Simulation summary

Q: What does RPA@r2SCAN give for TaNb (P4/nmm)?
A: The energy relative to the Fd-3m order is 2.822 meV/atom.

Q: What does MACE-MPA-0 (machine-learned potential) give for TiW (P4_2/mmc, no. 131)?
A: The energy relative to the Fd-3m order is 15.24 meV/atom.